First-principles data

PBEsol run on CuRh3 (I4/mmm, tetragonal), constrained to the IrRh3 lattice finished: density of states within about 0.2 eV of the Fermi level = 1.252 states/eV per atom, mean Fermi velocity = 2.986 10⁵ m/s, Drude plasma energy (mean over directions) = 5.539 eV, Drude plasma energy (in the basal plane) = 6.295 eV, Drude plasma energy (along c) = 3.575 eV, resistivity times mean free path, ρλ (mean over directions) = 6.360 10⁻¹⁶ Ω m²
WC run on CdRuPdIn (F-43m, cubic), constrained to the MgRuPdIn lattice finished: density of states within about 0.2 eV of the Fermi level = 0.440 states/eV per atom, mean Fermi velocity = 4.994 10⁵ m/s
r²SCAN run on beta-W-type Nb3In, at p = 12 GPa finished: density of states within about 0.2 eV of the Fermi level = 1.364 states/eV per atom
HSE03 run on Ta4Mo (R-3m, rhombohedral) finished: density of states within about 0.2 eV of the Fermi level = 0.904 states/eV per atom
r²SCAN run on CaLiScIn (F-43m, cubic), constrained to the CaMgScIn lattice finished: density of states within about 0.2 eV of the Fermi level = 0.644 states/eV per atom, mean Fermi velocity = 3.405 10⁵ m/s
HSE06 run on YAlGe (P-62m, hexagonal) finished: density of states within about 0.2 eV of the Fermi level = 0.273 states/eV per atom
r2SCAN+SOC run on Zr2TaSi2 (P4/mbm, tetragonal) finished: density of states within about 0.2 eV of the Fermi level = 0.392 states/eV per atom
PBEsol run on NbRu3B (Pm-3m) finished: density of states within about 0.2 eV of the Fermi level = 0.299 states/eV per atom, shear modulus (Hill average) = 183.0 GPa, Young's modulus (Hill average) = 453.1 GPa, elastic constant C11 = 606.6 GPa, elastic constant C12 = 129.1 GPa, elastic constant C44 = 153.0 GPa
PBEsol run on Ni2Si3 (P63/mmc, hexagonal), constrained to the Pt2Si3 lattice finished: density of states within about 0.2 eV of the Fermi level = 0.357 states/eV per atom
rev-vdW-DF2 run on MgLaAl2 (P4/mmm, tetragonal) finished: density of states within about 0.2 eV of the Fermi level = 0.457 states/eV per atom
r²SCAN run on Nb2CuGe (P4/mmm, tetragonal) finished: density of states within about 0.2 eV of the Fermi level = 0.389 states/eV per atom, mean Fermi velocity = 5.609 10⁵ m/s
vdW-DF-cx run on CuBiOTe (P4/nmm, tetragonal), -1.5% strain applied along the [100] axis finished: density of states within about 0.2 eV of the Fermi level = 0.107 states/eV per atom
HSE06 run on MgZrPtAg (F-43m) finished: density of states within about 0.2 eV of the Fermi level = 0.532 states/eV per atom, mean Fermi velocity = 5.369 10⁵ m/s
LDA run on MgCu2SnTe4 (P-42m) finished: density of states within about 0.2 eV of the Fermi level = 0.137 states/eV per atom
HISS run on Ta2Se (P4/nmm, tetragonal), biaxial ε∥ = +1%, (001) plane finished: density of states within about 0.2 eV of the Fermi level = 0.491 states/eV per atom
BLYP run on TiFeCoSi (F-43m, cubic) finished: density of states within about 0.2 eV of the Fermi level = 0.492 states/eV per atom, mean Fermi velocity = 2.218 10⁵ m/s, spin polarisation near the Fermi level = 96.82 %, largest spin moment on one atom = 0.601 μB
WC run on ordered Ti2In0.5Ga0.5 (C2/m, monoclinic) finished: density of states within about 0.2 eV of the Fermi level = 0.847 states/eV per atom
SCAN run on HfVS2Te2 (P-6m2, hexagonal), constrained to the HfMoS2Te2 lattice finished: density of states within about 0.2 eV of the Fermi level = 0.366 states/eV per atom, spin polarisation near the Fermi level = -14.10 %, largest spin moment on one atom = 1.349 μB
HSE06 run on NiGaAs (F-43m, cubic) finished: density of states within about 0.2 eV of the Fermi level = 0.248 states/eV per atom, mean Fermi velocity = 8.196 10⁵ m/s
OFR2 run on BaMgAu2Sn (I-4m2) finished: density of states within about 0.2 eV of the Fermi level = 0.527 states/eV per atom
r2SCAN+rVV10 run on YNi3Cu2 (P6/mmm, hexagonal), biaxial ε∥ = -0.75%, (0001) plane finished: density of states within about 0.2 eV of the Fermi level = 0.639 states/eV per atom, energy relative to the unstrained cell = 1.353 meV/atom, mean in-plane stress, positive in tension = -2.234 GPa
PBEsol+SOC run on CeAgO (P4/nmm, tetragonal) finished: density of states within about 0.2 eV of the Fermi level = 2.159 states/eV per atom, largest spin moment on one atom = 0.616 μB, largest orbital moment on one atom, in size = 0.547 μB
r2SCAN+D3(BJ) run on TaVPt6 (Cmmm, orthorhombic) finished: density of states within about 0.2 eV of the Fermi level = 0.550 states/eV per atom, spin polarisation near the Fermi level = 27.98 %, largest spin moment on one atom = 1.475 μB
PBEsol run on PbGe8C (R3m, rhombohedral) (remark: doubtful) finished: density of states within about 0.2 eV of the Fermi level = 0.154 states/eV per atom